{"formula": "InGaZnO4 (R3m) with I on 6.25% of the O sites (3.1×10²¹ cm⁻³)", "case": "crystal with Ga and Zn in separate layers, periodic array of neutral dopants, site beside 1 Ga and 3 Zn, at the undoped r2SCAN lattice, no spin-orbit coupling", "xc": "LAK on r2SCAN geometries", "remark": "not checked against measurements; the structure may be peculiar to so small a cell; its carriers are neither clearly free nor bound; the valence band edge is ill-defined", "mean energy of the I p level in the valence band (above the valence band edge) [eV]": -0.13, "bottom of the I p level in the valence band (above the valence band edge) [eV]": -0.51, "top of the I p level in the valence band (above the valence band edge) [eV]": 0.09, "filling of the I p level in the valence band [%]": 100, "share on I of the I p level in the valence band [%]": 30}